Computed values

* HgPdF6 (R-3, #148): r²SCAN+rVV10 density 6.54 g/cm³, energy above competing phases -40 meV/atom, cohesive energy 2.88 eV/atom
* HgCrF6 (R-3): r²SCAN+rVV10 theoretical band gap 0.7 eV